{"compound": "W2IrRh", "space_group": "I4/mmm", "system": "neutral Ir-site vacancy, 32-atom supercell", "method": "r2SCAN+D3(BJ)+SOC", "density of states within about 0.4 eV of the Fermi level [states/eV per atom]": 0.552}